DFT results

We ran r2SCAN on half-Heusler LiMgSb and found that its ρ is 3.51 g/cc, its E_hull (compound itself excluded from the hull) is 215 meV per atom and its E_coh per atom is 2.43 eV/atom. We ran r²SCAN+rVV10 on K2AuGa [R3m, rhombohedral] and found that its ρ is 3.72 g/cc, its E_hull (compound itself excluded from the hull) is 48 meV per atom, its E_coh per atom is 2.37 eV/atom and its total DOS at the Fermi energy is 0.60 per eV per atom. We ran B3LYP on Pb7CdTi8O24 [P4mm, tetragonal] and found that its ρ is 6.83 g/cc and its E_hull (compound itself excluded from the hull) is 20 meV per atom. We ran r²SCAN+rVV10 on ordered AlSb0.5P0.5 [I-42d, tetragonal] and found that its ρ is 3.52 g/cc, its E_hull (compound itself excluded from the hull) is 36 meV per atom and its E_coh per atom is 3.90 eV/atom.